## α-quartz SiO2(0001) with a geminal silanol density of 9.7 nm⁻², Si atom (bonded to 2 Cl, and to O of the surface) of intact adsorbed SiCl2, areal coverage of 0.70 per square nanometer
r²SCAN+rVV10 results
shortest Si-Cl bond distance: 2.15 Å
longest Si–Cl bond: 2.18 Å
silicon–oxygen bond distance to the surface: 1.97 Å
height along the surface normal, measured from the adsorbate-free slab's topmost heavy atom: 2.1 Å